DFT results

## NH3 adsorbed on fluorinated monoclinic HfO2(-111), with 18.3 F per nm², coverage 0.76 per nm², intact
r2SCAN+rVV10 results
remark: the surface is metastable, as it has a lower form; a bond of the surface opens
shortest bond from adsorbate N to surface Hf: 2.36 Å
shortest hydrogen bond (N-H···F, from the adsorbate's H to the acceptor): 1.90 Å
largest change in N-H bond length on adsorption: 0.006 Å